Calculations on a surface Ni atom (bonded to 5 Si, and to Mo of the adsorbate; level with the adsorbate-free surface's top heavy atom) beside reacted Mo(CO)6 (split into C5MoO5 (on Ni and Si) and CO (on Ni)) on bare NiSi(010), in the setting Pnma, whose b is the shortest axis (coverage 0.89 per nm²) with r2SCAN on r2SCAN+rVV10 geometries (remark: the thin slab distorts; the surface is metastable, as it has a lower form; other products may be lower) yield a Bader charge on Ni in the ground state of -0.25 e and a Bader charge on core-ionised Ni, counting the hole's positive charge of 0.08 e.

With r2SCAN on r2SCAN+rVV10 geometries, we obtain for a surface Ni atom (bonded to H, 6 Al and 4 Ni, and to Si of the adsorbate; level with the adsorbate-free surface's top heavy atom) beside intact adsorbed SiH3 on bare NiAl (110) substrate (surface coverage 1.08 nm⁻²) a Bader charge on Ni in the ground state of -1.27 e and a Bader charge on core-ionised Ni, counting the hole's positive charge of -0.51 e.